We ran Boltzmann equation in r2SCAN on beta-boron oxide in Cmc2$_1$, no. 36 (temperature: 300) and found that its mean lattice thermal conductivity in r2SCAN at 300 K is 109.7 W/(m K), its lattice thermal conductivity in its worst direction at 300 K by the Boltzmann equation in r2SCAN is 98.41 W/(m K), its ratio of the best direction's lattice thermal conductivity to the worst's at 300 K by the Boltzmann equation in r2SCAN is 1.19, its mean width of the phonons, as a share of their frequency, at 300 K by the Boltzmann equation in r2SCAN is 0.35 % and its share of the lattice thermal conductivity that is tunnelling between modes at 300 K by the Boltzmann equation in r2SCAN is 0.27 %. In the lab, B2O3 (amorphous) shows a thermal conductivity of 0.58 W/(m K) (300 K).
When AgBi$_2$Se$_3$Cl in P2$_1$/m, no. 11 is calculated with r2SCAN+rVV10, the bulk modulus is 50 GPa.
We ran r²SCAN on Mn3GeN in I4/mcm and found that its net moment is 0.65 μB per atom. In experiments on it, the saturation moment per atom is 0.158 μB (T4 tetragonal, approximate, extrapolated to 0 K and infinite field).
We ran r²SCAN on ScSiH(150) in Cmcm, no. 63 and found that its surface energy is 1.06 J/m².
When the (011) surface of CaGaP in Pnma is calculated with r²SCAN, the work function is 2.70 eV.
We ran r²SCAN on delafossite AuAlO$_2$(01$\bar{1}$5) in R$\bar{3}$m, no. 166 and found that its surface energy is 1.30 J/m².
We ran HSEsol on KAg$_2$AsO$_4$ in I$\bar{4}$2m, no. 121 and found that its computed least direct gap is 2.66 eV, its computed band gap with spin-orbit coupling is 1.75 eV, its density is 5.46 g/cm³ and its energy above competing phases is -20 meV/atom.
We ran r²SCAN on germanium dioxide(111) in Fdd2, no. 43 (remark: perhaps lowered by a distortion) and found that its surface energy is 0.24 J/m².